Simulation summary

When the transition state of the gas-phase protolysis RhF6 + CH3CH2OH → Rh(CH3CH2O)F5 + HF (doublet path, step 1 of 2) is calculated with ωB97X-D3(BJ) (remark: spin-contaminated), the rhodium–fluorine distance for the bond that the reaction cleaves is 1.86 Å, the Rh-F MBO (bond broken on reaction) is 0.74, the hydrogen–oxygen distance for the bond that the reaction cleaves is 1.00 Å, the H-O MBO (bond broken on reaction) is 0.85, the r(Rh–O) for the bond made in the reaction is 3.24 Å and the Rh–O Mayer BO (bond made in the reaction) is 0.00.
We ran ωB97X-D3(BJ) on an intermediate of the gas-phase ligand exchange RhF6 + Al(C2H5)3 → Rh(C2H5)F5 + Al(C2H5)2F (quartet, whose only reacting bonds are the old Rh-F and the new Al-F, off the path) and found that its rhodium–fluorine distance for the bond that the reaction cleaves is 2.12 Å, its Rh-F MBO (bond broken on reaction) is 0.34, its aluminum–carbon distance for the bond that the reaction cleaves is 2.56 Å, its Al-C MBO (bond broken on reaction) is 0.36, its r(Rh–C) for the bond made in the reaction is 4.30 Å and its Rh–C Mayer BO (bond made in the reaction) is 0.00.